DFT results

r2SCAN gives TiSc3O2N2 (space group P4/mmm) a maximum on-site magnetic moment of 0.60 μB, a magnetization of 0.00 T, an absolute value of the spin polarization at EF of 0.00 % and an E(lowest non-FM order) − E(FM) of -34.3 meV per magnetic atom. r2SCAN gives Zr2HfC (space group R-3m) an atomic volume of 18.3 Å^3/atom. r2SCAN predicts that K2LiSb3O9 (space group Pn-3) has a magnetization M of 0.00 μB per atom. HSEsol gives SnAu2Cs2 (space group Fdd2) a magnetization M of 0.00 μB per atom. r2SCAN+U gives V2MnKRbO7 (space group P42/mnm) an E_f of -2.39 eV atom⁻¹. r2SCAN predicts that the (100) surface of YCoSi2 (space group Cmcm) (no spin) has a vacuum work function of 4.20 eV. r2SCAN+U predicts that V3P2O8 (space group Cmce) has a maximum on-site magnetic moment of 2.23 μB, a magnetization of 0.00 T and an E(lowest non-FM order) − E(FM) of -241 meV per magnetic atom. r2SCAN+rVV10 predicts that ZrPb2O5 (space group P21/c) has a volumetric mass density of 8.60 g/cm3, a ΔE vs. competing phases of 39 meV per atom and a cohesive energy of 5.41 eV atom⁻¹. r2SCAN+U gives V2LiO5 (space group Pnma) a transport spin polarization for the optimal current direction of 0.00 %, a maximum altermagnetic spin splitting of 0.00 eV, an average altermagnetic spin splitting of 0.000 eV and an energy of the lowest non-altermagnetic order relative to the lowest altermagnetic order of -4.8 meV per magnetic atom. r2SCAN+U+rVV10 gives V2HfO5 (space group P21/c) an E_f of -3.01 eV atom⁻¹. r2SCAN+rVV10 predicts that NbGaSbO5 (space group P-1) has a volumetric mass density of 6.10 g/cm3, a ΔE vs. competing phases of 49 meV per atom, a cohesive energy of 5.59 eV atom⁻¹ and a density of states at the Fermi level of 0.02 per eV per atom. r2SCAN+DMFT at 600 K with a fixed double counting, paramagnetic predicts that Ru6MnMo (space group P-6m2) (double counting: fixed, bands: r2scan, kelvin: 600) has a DMFT spectral gap in the paramagnetic state of 0.0 eV, a m*/m_DFT from DMFT of 1.31, a long-lived local magnetic moment (DMFT) of 0.83 μB and a DMFT local moment μ_loc (instantaneous) of 2.33 μB. r2SCAN predicts that W3SiN6 (space group P63/mcm) has an E_f of -0.45 eV atom⁻¹. r2SCAN gives Cu3ScO3 (space group C2221) a calculated direct band gap of 0.46 eV. G0W0@r2SCAN, before the exciton predicts that fergusonite NbYO4 has a calculated G0W0 band gap without excitonic effects of 5.76 eV. r2SCAN predicts that Mn3Sc2Si (space group C2) has a modulus of rigidity of 66 GPa and a Young modulus of 153 GPa. r2SCAN predicts that a (301)-oriented GaMgTlF6 surface (space group Imma) has a surface formation energy of 0.58 J/m^2. r2SCAN+U predicts that Ba3ZrMo2O9 (space group C2) has an E_f of -2.99 eV atom⁻¹. r2SCAN predicts that a (010)-oriented SnPtY surface (space group Pnma) has a surface formation energy of 1.25 J/m^2. r2SCAN+U gives PtNiGeO5 (space group P-1) a magnetization M of 0.00 μB per atom. r2SCAN predicts that CaCu5-type Fe5Gd (space group P6/mmm) has a bulk modulus B0 of 117 GPa. r2SCAN+rVV10 predicts that IrPtBr7 (space group C222) has an atomic volume of 30.4 Å^3/atom. r2SCAN predicts that Mo2Zr2Si (space group P21/m) has an atomic volume of 17.7 Å^3/atom. r2SCAN+U gives CoMgCuO3 (space group P21/m) an E_f of -1.64 eV atom⁻¹. r2SCAN predicts that RuYBO5 (space group P-1) (remark: not an altermagnet, but too close in energy to one to be ranked) has a transport spin polarization for the optimal current direction of 0.00 %, a maximum altermagnetic spin splitting of 0.00 eV and an average altermagnetic spin splitting of 0.000 eV. r2SCAN predicts that Ti2NbCr3Si3 (space group Amm2) has a volumetric mass density of 5.51 g/cm3, a ΔE vs. competing phases of 17 meV per atom, a cohesive energy of 5.00 eV atom⁻¹ and a density of states at the Fermi level of 0.36 per eV per atom. r2SCAN+U predicts that HfNi2O5 (space group Pbam) has a magnetization M of 0.00 μB per atom. HSE06 gives Sn2YO3F (space group Imm2) a calculated direct band gap of 2.39 eV and a calculated band gap in the presence of spin-orbit coupling of 1.53 eV. r2SCAN+U gives VFe2O5 (space group P4122) a magnetization M of 0.00 μB per atom. r2SCAN gives MgSc2S4 (space group C2/m) a magnetization M of 0.00 μB per atom. r2SCAN+U gives NiY2SiO6 (space group P-1) an atomic volume of 13.0 Å^3/atom. r2SCAN+rVV10 gives VIrBi2Te6 (space group Pc) an E_f of -0.29 eV atom⁻¹.